Formula	System	Method	log10 of the O tracer diffusion coefficient (or its upper bound) at 1200 K with 4% O vacancies, from MD with a DFT-corrected potential [cm²/s]	Base-10 logarithm of the oxygen ion conductivity (or its upper limit) at 1200 K with 4% vacancies on the oxygen sublattice from molecular dynamics using a DFT-corrected interatomic potential [S/cm]	Activation energy for O diffusion with 4% O vacancies from MD with a DFT-corrected potential [eV]
double perovskite La2MgGeO6	element: O, temperature: 1200, vacancies: 4	PET-MAD corrected by r²SCAN+U, by classical dynamics	-6.08	-0.56	0.48